| Compound | Symmetry | Method | Bader volume averaged over Ta sites [Å^3] | Bader volume averaged over W sites [Å^3] | Bader volume averaged over Mo sites [Å^3] |
|---|---|---|---|---|---|
| Ta3W3Mo2 | Immm, no. 71 | r2SCAN | 14.7 | 18.5 | 16.2 |